Simulation summary

orthorhombic CaRhIn (space group Pnma), (101) facet by r²SCAN => E$_{surf}$ 0.93 J m⁻²
tetragonal Fe$_{8}$Ga (space group I4/mmm), (001) facet by r²SCAN => E$_{surf}$ 2.24 J m⁻²
orthorhombic Ca$_{3}$In$_{4}$Sn (space group Cmcm), (010) facet by r2SCAN+rVV10 => E$_{surf}$ 0.66 J m⁻²
orthorhombic SrPdIn$_{4}$ (space group Cmcm), (100) facet by r²SCAN => E$_{surf}$ 0.78 J m⁻²
tetragonal Th$_{4}$AlGe (space group I422), (312) facet by r2SCAN+rVV10 => E$_{surf}$ 1.50 J m⁻²
tetragonal CaAg$_{2}$O$_{4}$ (space group I4$_{1}$/a), (101) facet by r2SCAN+rVV10 (remark: may be polar) => E$_{surf}$ 1.67 J m⁻²
orthorhombic TiIrGe (space group Pnma), (210) facet by r²SCAN => E$_{surf}$ 1.74 J m⁻²
monoclinic Fe$_{5}$B$_{2}$ (space group C2/c), (11$\bar{1}$) facet by r2SCAN+rVV10 => E$_{surf}$ 2.86 J m⁻²
DyNiAl (space group P-62m), (11-21) surface, no spin by r²SCAN => E$_{surf}$ 1.42 J m⁻²
monoclinic K$_{2}$MnCr$_{2}$Se$_{6}$ (space group C2/m), (10$\bar{1}$) facet by r²SCAN => E$_{surf}$ 0.37 J m⁻²
trigonal Au$_{2}$ZnAl$_{2}$ (space group P$\bar{3}$m1), (01$\bar{1}$1) facet by r²SCAN => E$_{surf}$ 0.85 J m⁻²
cubic MgMo$_{2}$O$_{4}$ (space group Fd$\bar{3}$m), (111) facet by r2SCAN+U => E$_{surf}$ 1.84 J m⁻²